DFT results

## low-density amorphous InGaZnO4 (4.75 g/cm³), O atom (of a hydroxyl; neighbours Zn at 1.90 Å (which has 4 O), In at 2.42 Å (5 O); H at 0.965 Å; 0.97 Å from the defect) at interstitial H (charge -1; as a hydroxyl; nearest metals Zn at 2.5 Å, In at 2.9 Å, Ga at 3.3 Å, Ga at 3.4 Å and Zn at 3.6 Å)
r2SCAN ΔSCF results
remark: a learned potential made the glass; it may ionize in a larger cell; metals trap two of the electrons, and in HSE06 such forms are almost never as stable as charge +1; without the cell's charged background, about 0.2 eV higher per unit of positive charge
oxygen 1s core-level binding energy minus its mean value in the film without defects: 0.33 eV

## alpha-quartz silica [P3221, no. 154], N-S pair (N_O–S_O), charge +1, C1 symmetry, local vibrational mode: the only one, in a phonon gap
PBEsol at r2SCAN's lattice results
remark: its lab check passed, but had no case like this
harmonic wavenumber: 927 1/cm

## appearance of O⁺ from gaseous NbO2 under electron impact (co-products: NbO + 2 e⁻)
B2GP-PLYP-D3(BJ)//ωB97X-D3(BJ) results
remark: not checked against measurements
minimum energy thermochemically required for the reaction at 0 K: 20.39 eV

## fluorinated α-Al2O3(0001), with 15.3 F per nm², ligand transfer F* + BCl3 → Cl* + BFCl2, which hands Cl to a top Al atom (originally bonded to 3 O and 3 F; already with 1 Cl in place of as many F), 1.37 nm² cell
r2SCAN+rVV10 results
remark: not checked against measurements; a surface atom is also pulled from its site
energy change from the separated reactants to the products as adsorbed, desorption not included: 1.80 eV